Calculated properties

We ran r²SCAN on an unsupported (111) film with a thickness of 1.24 nm, made of cubic Cu (space group Fm3̄m, cubic) (6-atomic-layer slab, ordered Cl adsorption on the top side at a coverage of 9 × 10¹⁴ atoms/cm²) and found that its largest local magnetic moment on any atom is 0.00 μ_B.

We ran r²SCAN on an unsupported (110) film with a thickness of 0.61 nm, made of cubic Mo₃Al (space group Pm3̄n, cubic) (atomic layers: 7, termination: Mo on Al (both surfaces), as-cut outer layer spacing: 0.87 Å) (remark: magnetic here, unlike the bulk, perhaps spuriously; functionals differ widely on its moments) and found that its largest local magnetic moment on any atom is 0.63 μ_B, its minimum atomic magnetic moment m_min (negative when opposite to the largest moment) is -0.03 μ_B and its sum of local magnetic moments per 14-atom cell is 2.98 μ_B.